Simulation summary

We ran HSE06 ΔSCF on r²SCAN+rVV10 geometries on a surface O atom (bonded to 2 Ti, and to Al of the adsorbate; level with the adsorbate-free surface's top heavy atom; one of 2 alike) beside the adsorbed product of the step AlMe3 → AlMe2* + Me* on bare rutile TiO2(110) (coverage 0.87 per nm²) (remark: its lab check passed, but had no case like this; the product may have lower forms) and found that its O 1s binding energy (referenced to the vacuum level of the adsorbate-free surface, calibrated to one measured line) is 535.90 eV and its ΔBE(O 1s) vs. the substrate peak is -0.24 eV. We ran RPBE ΔSCF on r²SCAN+rVV10 geometries on an O atom (in C11H10Co2O5; bonded to C, and to Ti of the surface; O-C 1.21 Å, O-surface Ti 2.08 Å) of the adsorbed product of the step CCTBA → CO* + C11H10Co2O5* (CCTBA dissociates at its Co-C bond) on pristine TiN(100) (adsorbed at an areal density of 0.86/nm²) (remark: its lab check passed, but had no case like this; the product may have lower forms) and found that its BE(O 1s) relative to the Fermi edge with single-line experimental calibration is 532.22 eV. We ran LAK ΔSCF on r²SCAN geometries on an O atom (bonded to 2 Hf at 2.05 to 2.17 Å and 2 W at 2.08 to 2.34 Å; 2.4 Å from the defect's centre; 1.8 Å into the monoclinic HfO2(010) from the electrode's outer plane) at interstitial H (1.3 Å outside the electrode's outer plane) in a stack of monoclinic HfO2(010) sandwiched between W(110) electrodes with 5.6 additional O atoms/nm² (remark: atoms' shifts narrowly missed their lab check; one small model of the interface; the oxide's binding energies are probably too high) and found that its O 1s XPS peak position in binding energy (EF = 0, calibrated to one measured peak) is 530.98 eV. When a surface O atom (bonded to Ga, and to Zr of the adsorbate; 1.1 Å above the adsorbate-free surface's top heavy atom) beside reacted ZrCl4 (split into Cl3Zr (on Ga and O) and Cl (on Ga)) on adsorbate-free β-Ga2O3(010) (adsorbed at an areal density of 0.73/nm²) is calculated with HSE06 ΔSCF on r²SCAN+rVV10 geometries (remark: its lab check passed, but had no case like this; the surface is metastable, as it has a lower form; other products may be lower), the O 1s binding energy (referenced to the vacuum level of the adsorbate-free surface, calibrated to one measured line) is 535.63 eV and the ΔBE(O 1s) vs. the substrate peak is -0.66 eV.